Simulation summary

At the DFT-r2SCAN level, monoclinic W2Ge3 in C2/m shows a volumetric mass density of 11.41 g/cm³, a mean nearest-neighbour (NN) spacing of 2.550 Å, an a-axis lattice constant of 13.14 Å, a cell length b of 3.210 Å, a lattice constant c of 9.572 Å and a conventional unit-cell parameter β of 122.4 °.
According to DFT-r2SCAN, tetragonal Ga4C2SSe in I-4 has a volumetric mass density of 5.230 g/cm³, a mean nearest-neighbour (NN) spacing of 2.106 Å, an a-axis lattice constant of 5.155 Å, a lattice constant c of 9.891 Å and a Ga-site bond length averaged over the 2 nearest neighbours of 1.987 Å.